DFT results

monoclinic YbPt5 (Cm) (biaxially strained by +1% in the (001) plane) was studied in DFT (PBEsol), where its mean in-plane stress, positive in tension equals 3.183 GPa.
Within DFT (PBEsol), tetragonal Y3ZrRh4 (P4/mmm) ((001) in-plane biaxial strain of +2%, no out-of-plane cell relaxation) is found to have a mean in-plane stress, positive in tension of 5.455 GPa.
Within DFT (PBEsol), Ba6SnO8 (Fm-3m) (+1.5% biaxial strain in the (001) plane) is found to have a mean in-plane stress, positive in tension of 2.132 GPa.
monoclinic Ba3IrO6 (C2/m) (biaxially strained by -2.4% in the (010) plane) was studied in HSE06 hybrid DFT, where its mean in-plane stress, positive in tension equals -4.244 GPa.
Within MACE-MPA-0+D3(BJ) (machine-learned potential), monoclinic SnSi3O8 (C2) (biaxially strained by +3% in the (001) plane) is found to have a mean in-plane stress, positive in tension of 0.931 GPa.
Within r2SCAN meta-GGA, orthorhombic VMnIrRh (Pmmm) (biaxially strained by +4.5% in the (001) plane) (remark: doubtful) is found to have a mean in-plane stress, positive in tension of 9.816 GPa.
monoclinic silica (SiO2) (P21/c) (biaxially strained by -3% in the (001) plane) was studied in BKS (force field) (remark: doubtful), where its mean in-plane stress, positive in tension equals -2.302 GPa.
Within DFT (PBEsol), monoclinic Mg4La4N4SO3 (Cm) ((001) in-plane biaxial strain of +4.5%, no out-of-plane cell relaxation) is found to have a mean in-plane stress, positive in tension of 7.057 GPa.
Within AM05, tetragonal CoSn4 (P4/nbm) (biaxially strained by +1% in the (001) plane) is found to have a mean in-plane stress, positive in tension of 1.840 GPa.
trigonal PdNi2 (P-3m1) (biaxially strained by +0.75% in the (0001) plane) was studied in DFT (PBEsol), where its mean in-plane stress, positive in tension equals 2.881 GPa.
Within DFT (PBEsol), rhombohedral CsCrTe2 (R3m) (biaxially strained by -1% in the (0001) plane) is found to have a mean in-plane stress, positive in tension of -0.737 GPa.
Within r2SCAN meta-GGA, monoclinic BaHfAsPO8 (Cm) (biaxially strained by +2.4% in the (100) plane) is found to have a mean in-plane stress, positive in tension of 3.610 GPa.
Within DFT (PBEsol), Y2FeAu (P4/mmm) (-1.5% biaxial strain in the (001) plane) is found to have a mean in-plane stress, positive in tension of -0.073 GPa.
Ba3Sc4O9 (R-3) (-1% biaxial strain in the (0001) plane) was studied in r2SCAN meta-GGA, where its mean in-plane stress, positive in tension equals -3.014 GPa.
Within r2SCAN meta-GGA, monoclinic Pb3GeO8 (P2) ((001) in-plane biaxial strain of -4.5%, no out-of-plane cell relaxation) is found to have a mean in-plane stress, positive in tension of -19.18 GPa.
Within DFT (PBEsol), YFe2Ge2 (I4/mmm) (+2.25% biaxial strain in the (001) plane) (remark: doubtful) is found to have a mean in-plane stress, positive in tension of 3.085 GPa and a spin polarisation near the Fermi level of -38.26 %.
monoclinic sodium antimony disulfide (NaSbS2) (C2/m) ((001) in-plane biaxial strain of +3%, no out-of-plane cell relaxation) was studied in r2SCAN meta-GGA, where its mean in-plane stress, positive in tension equals 2.244 GPa.
Within DFT (PBEsol), monoclinic Sc5GaN6 (C2/m) (biaxially strained by +3% in the (001) plane) is found to have a mean in-plane stress, positive in tension of 13.07 GPa.
tetragonal cadmium selenide (CdSe) (P42/mnm) (biaxially strained by +4.5% in the (100) plane) was studied in DFT (PBEsol), where its mean in-plane stress, positive in tension equals 2.608 GPa.
Within DFT-LDA, tetragonal IrMn (P4/mmm) (biaxially strained by +1.5% in the (001) plane) is found to have a mean in-plane stress, positive in tension of 7.202 GPa.
Au3Cu (Pm-3m) (-1% biaxial strain in the (111) plane) was studied in DFT (PBEsol), where its mean in-plane stress, positive in tension equals -1.843 GPa.
TiMo2TaSi4 (Pmm2) (+2.4% biaxial strain in the (100) plane, other dimensions held) was studied in DFT (PBEsol), where its mean in-plane stress, positive in tension equals 9.612 GPa.
Within DFT (PBEsol), rhombohedral CsKIn2F6 (R3) ((10-10) in-plane biaxial strain of +2.4%, no out-of-plane cell relaxation) is found to have a mean in-plane stress, positive in tension of 1.541 GPa.
Within r2SCAN meta-GGA, trigonal Hf2Zr3N4 (P-3m1) ((0001) in-plane biaxial strain of +3%, no out-of-plane cell relaxation) is found to have a mean in-plane stress, positive in tension of 14.49 GPa.